DFT results

A Si atom (in Cl3Si; bonded to 3 Cl, and to Si of the surface) of the adsorbed product of the step Si-H* + SiCl4 → Si-SiCl3* + HCl on Si0.5Ge0.5(100)-(2×1):H with one H per dimer atom (surface coverage 0.82 nm⁻²) was studied in r²SCAN on r²SCAN+rVV10 geometries (remark: one random arrangement of the alloy; the product may have lower forms), where its Bader charge on Si in the ground state equals 1.82 e, its Si Bader charge (core-hole state, incl. hole charge) equals 1.30 e and its extra electrons in the adsorbate's Bader volumes with the core hole relative to the ground state (overestimate of charge transfer) equals 0.54.